Task: estimate the DFT (LDA) result for B1 Cu6 Ti2 in Fm-3m.
Answer: near-Fermi-level density of states (DOS, window half-width ≈ 0.2 eV) 1.144 states/eV per atom

Task: estimate the MACE-MPA-0 (machine-learned potential) result for Mg2CuScS4 in I-42m.
Answer: softest optical mode frequency at q = 0 (negative if unstable) 81.16 cm-1